Calculated properties

Cu2RuO3 (P1); r²SCAN; enthalpy of formation -0.79 eV per atom
Ba3SbI3 (Pm-3m); HSEsol; enthalpy of formation -1.78 eV per atom
Nb7B2 (Pmma); r²SCAN; enthalpy of formation -0.37 eV per atom
Mo9Si (P-4m2); r²SCAN; enthalpy of formation -0.04 eV per atom
AuCr2SbO4 (P3); r2SCAN+U+rVV10; enthalpy of formation -1.77 eV per atom
ScC3Bi4 (R-3m); r2SCAN+rVV10; enthalpy of formation -0.05 eV per atom
BiNi2TiO6 (R-3); r2SCAN+U+rVV10; enthalpy of formation -1.80 eV per atom
ScGeNbO6 (P42nm); r²SCAN; enthalpy of formation -2.78 eV per atom
Ti4RuGe (P3m1); r²SCAN; enthalpy of formation -0.43 eV per atom
LiGaSn2P4 (I-4); HSE06; enthalpy of formation -0.29 eV per atom
GdAlO2 (P21/m); r²SCAN; enthalpy of formation -2.83 eV per atom
Cu3Fe2W2O12 (Pn-3); r2SCAN+U; enthalpy of formation -1.61 eV per atom
Fe3Ni2N (C2/m); r²SCAN; enthalpy of formation -0.01 eV per atom
VNiSb (Pnma); r²SCAN; enthalpy of formation -0.19 eV per atom
Sc2Co3Si5 (C2/c); r²SCAN; enthalpy of formation -0.68 eV per atom
Sn2O4Se (P2/m); r2SCAN+rVV10; enthalpy of formation -1.61 eV per atom
Zn3(PO4)2 (Cmce); r²SCAN; enthalpy of formation -2.08 eV per atom [measured: Zn3(PO4)2 (phase not stated): formation enthalpy -2892 kJ/mol (298 K)]
InZr2SiN5 (P21/m); r²SCAN; enthalpy of formation -1.21 eV per atom
δ-AgV2O5; r2SCAN+U; enthalpy of formation -2.02 eV per atom
Bi2TeSe6 (R-3m); r2SCAN+rVV10; enthalpy of formation -0.11 eV per atom
ZnZrTe3 (Pm); r2SCAN+rVV10; enthalpy of formation -0.82 eV per atom
Zr2CO2 (P-3m1); r2SCAN+rVV10; enthalpy of formation -2.62 eV per atom
HfGeAs2 (Cmcm), NSP calculation; r2SCAN+rVV10; enthalpy of formation -0.62 eV per atom
Ca2ZrO3 (I4/mmm); r²SCAN; enthalpy of formation -2.90 eV per atom